DFT results

Crystal  Symmetry  Case  Functional  Remark  Result
intermetallic HfZn3Ga3  #166  point defect Sn_Ga, 1/12 substitution  DFT (r2SCAN)  -  lattice constant a 5.537 Å; c-axis length 14.21 Å; average nearest-neighbor distance at the 10-coordinate dopant site 2.875 Å; lattice volume change on a per-atom basis 1.399 %
intermetallic Sc3In5  #65  point defect Vac_In× (site 2 of 3), In-rich case, periodic cell with 32 atoms  DFT (LDA)  doubtful: it includes the strain energy of another functional's geometry  formation energy E_f 1.86 eV
Ba2WO5 (barium tungsten oxide)  #62  point defect P_O (site 3 of 4), 1/20 substitution  DFT (r2SCAN)  doubtful  total spin moment m_s of the cell 0.500 μ_B; largest on-site spin moment 0.246 μ_B
Mg2NiO4 (magnesium nickel oxide)  #74  point defect Co_Ni, 1/8 substitution  r2SCAN+rVV10  -  total spin moment m_s of the cell 3 μ_B; largest on-site spin moment 2.231 μ_B
Al2SbBi  I-42d  (110) surface, 8.8 Å film  hybrid DFT (HSE06)  -  mean NN distance 2.681 Å; vertical distance between the film's topmost and bottommost nuclei 7.293 Å; min. internuclear distance 2.654 Å
intermetallic Zr4NiZn3  #123  (110) slab, thickness t = 11.5 Å  hybrid DFT (HSE06)  doubtful: it includes the strain energy of another functional's geometry  surface energy γ 1.74 J m-2
Ta4Cr3  P6/mmm  -  DFT-PBEsol  -  N(E) within ~0.4 eV of E_F 0.846 states/eV per atom
NaLiTeF6  P312  -  DFT-PBEsol  doubtful: the cell and its end members may not have kept one structure  mixing energy relative to Li2TeF6 and Na2TeF6 in the P312 structure 28.91 meV atom⁻¹